{"compound": "GeCSi₆", "space_group": "Cm, #8", "system": "-1.2% (100) biaxial strain", "method": "r2SCAN", "lattice parameter a [angstrom]": 12.92, "lattice constant b [angstrom]": 3.618, "lattice parameter c [angstrom]": 6.106, "mass per unit volume [g/cm3]": 2.960, "mean distance to the closest neighbouring atom [angstrom]": 2.135, "min. Si–1NN distance [angstrom]": 1.925}
{"compound": "PbSi₂C₃", "space_group": "Imm2, #44", "system": "+2.4% uniaxial strain parallel to [010]", "method": "PBE", "lattice parameter a [angstrom]": 3.279, "lattice constant b [angstrom]": 10.15, "lattice parameter c [angstrom]": 4.663, "mass per unit volume [g/cm3]": 6.405, "mean distance to the closest neighbouring atom [angstrom]": 1.967, "min. C–1NN distance [angstrom]": 1.906}
{"compound": "Ta₂SiGe", "space_group": "Pmmm, #47", "system": "under 3 GPa pressure", "method": "PBE", "lattice parameter a [angstrom]": 3.562, "lattice constant b [angstrom]": 3.827, "lattice parameter c [angstrom]": 4.742, "mass per unit volume [g/cm3]": 11.88, "mean distance to the closest neighbouring atom [angstrom]": 2.614, "min. Ge–1NN distance [angstrom]": 2.614}
{"compound": "CuO", "space_group": "P4₂/mmc, #131", "system": "under 2 GPa pressure", "expt.": "CuO (tenorite, C2/c) at ambient pressure: density 6.509 g/cm³ (299 K, X-ray density)", "method": "PBE", "lattice parameter a [angstrom]": 2.928, "lattice parameter c [angstrom]": 5.156, "mass per unit volume [g/cm3]": 5.978, "mean distance to the closest neighbouring atom [angstrom]": 1.950, "min. Cu–1NN distance [angstrom]": 1.950, "longest Cu bond length in the first coordination shell [angstrom]": 1.950}